{"compound": "HfZr4O", "space_group": "C2/c", "method": "linear response in r²SCAN", "dimensionless e-ph coupling constant": 0.44}
{"compound": "ZrAs2 (zirconium diarsenide)", "space_group": "Pnma", "method": "linear response in r²SCAN", "dimensionless e-ph coupling constant": 0.15}